{"formula": "α-quartz SiO2(0001) (bare, siloxane-bridged surface, no silanols)", "case": "etch step (*O)SiF3 + HF(g) → *OH + SiF4(g) (HF breaking the last Si-O back bond; once the site has reacted with 3 HF), simulation box with 1.44 nm² in-plane area", "xc": "HSE06-D3(BJ)//r²SCAN+rVV10 with a ωB97M-V cluster correction", "remark": "r2SCAN+rVV10 missed its lab check on barriers", "barrier height ΔE‡ above the adsorbed pre-reaction complex [eV]": 1.06, "transition state energy E_TS referenced to the free reactants [eV]": 0.81, "E(TS) − E(adsorbed products) [eV]": 1.27, "overall energy barrier (largest increase from any state to a subsequent one, including desorption) [eV]": 1.06}
{"formula": "Cl-terminated Ge(100)-(2×1), one Cl per dimer atom", "case": "etch step (*Ge)2(*GeCl)GeCl + Cl2(g) → (*Ge)(*GeCl)GeCl2 + *GeCl (Cl2 breaking the Ge-Ge back bond), periodic surface cell, 1.28 nm² in area", "xc": "RPBE//r²SCAN+rVV10", "remark": "r2SCAN+rVV10 missed its lab check on barriers; a lower path may exist; its electronic state is in doubt", "barrier height measured from the adsorbed state [eV]": 1.79, "apparent activation barrier relative to the separated reactants [eV]": 1.91, "activation energy of the reverse reaction [eV]": 2.14, "overall activation energy, taken as the largest climb from any state to a later one [eV]": 1.91}
{"formula": "H-terminated Si(111) (one H per surface Si atom)", "case": "etch step I2(g) → I (on a further Si) + I (on a further Si), with the surface's Si-Si parted, and Si-H formed (the first reaction of I2 near the Si-Si back bond of (*Si)3SiI), simulation box with 1.15 nm² in-plane area", "xc": "HSE06-D3(BJ)//r²SCAN+rVV10", "remark": "r2SCAN+rVV10 missed its lab check on barriers; another bond may react more easily", "barrier height ΔE‡ above the adsorbed pre-reaction complex [eV]": 1.12, "transition state energy E_TS referenced to the free reactants [eV]": 0.63, "reverse barrier height [eV]": 0.51, "effective barrier (largest energy rise from an earlier to a later state along the pathway) [eV]": 1.12}